Computed values

orthorhombic Ga<sub>2</sub>AlN<sub>3</sub> [Immm], +1% [001] uniaxial strain by r²SCAN → lattice constant a 2.949 Å, lattice constant b 4.142 Å, lattice constant c 8.929 Å, density 6.347 g/cm³, mean distance to the nearest neighbour 2.064 Å, shortest distance from N to its first shell of neighbours 2.056 Å
Pr2Mn3Ge4 [P21/c] by GGA-PBE → lattice constant a 7.133 Å, lattice constant b 7.198 Å, lattice constant c 7.220 Å, β of the conventional cell 111.0 °
Sc2InAl2N5 [R-3m], +3% biaxial strain in the (0001) plane by GGA-PBEsol → lattice constant a 3.169 Å, lattice constant c 37.29 Å, density 5.049 g/cm³, mean distance to the nearest neighbour 2.185 Å, shortest distance from In to its first shell of neighbours 2.318 Å, longest distance from In to its first shell of neighbours 2.318 Å
hexagonal Mn<sub>3</sub>Co<sub>9</sub>Si [P6<sub>3</sub>/mmc] by GGA-PBE → lattice constant a 7.023 Å, lattice constant c 6.996 Å